ordered BaZn₂Al₀.₅Ga₀.₅Ge in Amm2 was studied in PET-MAD-S 1.6 (machine-learned potential), where its formation enthalpy equals -0.40 eV per atom. Hf₂Mn₃Ga in R-3m was studied in PBEsol, where its formation enthalpy equals -0.34 eV per atom. Within MS0, ordered Mg₀.₂Hg₀.₆Zn₀.₂Te in R3m (remark: doubtful: it includes the strain energy of another functional's geometry) is found to have a formation enthalpy of -0.42 eV per atom. Ti₃MoIr₂ in Cmmm was studied in LDA, where its formation enthalpy equals -0.77 eV per atom. zirconium disulfide in Pca2₁ was studied in MACE-MPA-0 (machine-learned potential), where its formation enthalpy equals -1.40 eV per atom. In the lab, ZrS2 (hexagonal, P-3m1) shows a formation enthalpy of -577.4 kJ/mol (298 K). Ti₅TaIr₂ in P-4m2 was studied in TM, where its formation enthalpy equals -0.53 eV per atom. L10 MnNi in P4/mmm was studied in RPA@PBEsol (remark: doubtful: it includes the strain energy of another functional's geometry), where its formation enthalpy equals -0.19 eV per atom. TiHf2Ge6 in C222 was studied in r2SCAN, where its formation enthalpy equals -0.40 eV per atom. KPS in P21/m was studied in SCAN, where its formation enthalpy equals -0.79 eV per atom. Within PBEsol, WTiO₄ in Imm2 is found to have a formation enthalpy of -2.35 eV per atom. TiPtSSe₃ in Pm was studied in LDA (remark: doubtful: it includes the strain energy of another functional's geometry), where its formation enthalpy equals -0.79 eV per atom. LaPtIrP₂ in I-4m2 was studied in vdW-DF2, where its formation enthalpy equals -0.69 eV per atom. Y₂PdAg in Amm2 was studied in SOGGA, where its formation enthalpy equals -0.57 eV per atom. Within r2SCAN, ordered K₂Si₀.₅Ge₀.₅Sb₂ in I222 is found to have a formation enthalpy of -0.41 eV per atom. NbCo₂Ti in Fm-3m was studied in optB88-vdW, where its formation enthalpy equals -0.23 eV per atom. LiBSe₂ in I-42d was studied in SOGGA11, where its formation enthalpy equals -0.47 eV per atom. Within rev-vdW-DF2, Ca3Mg3Ge2O2 in Fmm2 (remark: doubtful: it includes the strain energy of another functional's geometry) is found to have a formation enthalpy of -1.44 eV per atom. ordered In₀.₇₅Ga₀.₂₅ in I4/mmm was studied in BEEF-vdW, where its formation enthalpy equals 0.03 eV per atom. Within vdW-DF-cx, rhombohedral zinc indium sulfide is found to have a formation enthalpy of -0.78 eV per atom. ordered Cd₀.₆Zn₀.₄S₀.₈Te₀.₂ in Imm2 was studied in HSE06, where its formation enthalpy equals -0.77 eV per atom. Within RPA@r2SCAN, MgAgCuIn in F-43m is found to have a formation enthalpy of -0.11 eV per atom. Ba₂AuTlO₄ in P4/mmm was studied in HSE06 (remark: doubtful: it includes the strain energy of another functional's geometry), where its formation enthalpy equals -1.58 eV per atom. Within PET-OMAD-S (machine-learned potential), trigonal magnesium arsenide is found to have a formation enthalpy of -0.61 eV per atom. As measured, Mg3As2 (cubic, Ia-3) has a formation enthalpy of -421 kJ/mol. RhAg₂ in I4/mmm was studied in r2SCAN+rVV10, where its formation enthalpy equals 0.21 eV per atom. NaAlP₂Se₃S₃ in P1 was studied in PET-OMat-S+D3(BJ) (machine-learned potential), where its formation enthalpy equals -0.61 eV per atom. Within HSE06+D3(BJ), TiMo₃S₆Te₂ in P3m1 is found to have a formation enthalpy of -0.93 eV per atom. Within LDA, Cu₂Pt in Fd-3m is found to have a formation enthalpy of -0.03 eV per atom. Within r2SCAN-L, BaMgPd₂Ag₂ in P-3m1 is found to have a formation enthalpy of -0.31 eV per atom. VZr2 in P6/mmm was studied in r2SCAN+D3(BJ)-ATM, where its formation enthalpy equals 0.22 eV per atom. Within r2SCAN, NiCu₂ in P-62m is found to have a formation enthalpy of 0.10 eV per atom. lutetium tantalate in I4₁/a was studied in r2SCAN, where its formation enthalpy equals -3.54 eV per atom. V₆PtCd in Pm-3 was studied in HSE06 (remark: doubtful: it includes the strain energy of another functional's geometry), where its formation enthalpy equals -0.09 eV per atom.